1. copper in Fm-3m, pair of substitutional Mg and F atoms on the Cu sublattice, 108-site supercell, 4.04 Å apart, on lattice sites 3.57 Å apart, sharing no host neighbours: r²SCAN change in the relaxation volume on pairing 0.8 Å³, largest displacement of a host atom 0.07 Å, Bader charge of Mg 1.53 e, shortest Mg-Cu distance 2.57 Å, displacement of Mg off the lattice site 0.01 Å, Bader charge of F -0.75 e
2. aluminum in Fm-3m, F-N complex (off-center substitutional F at the Al site, interstitial N), 108-site cell, d(F–N) = 2.74 Å, 1 host neighbor in common, CN(F–Al) = 3, CN(N–Al) = 4: r²SCAN change in the relaxation volume on pairing 1.1 Å³, largest displacement of a host atom 0.31 Å, Bader charge of F -1.03 e, shortest F-Al distance 1.90 Å, displacement of F off the lattice site 1.68 Å, Bader charge of N -2.46 e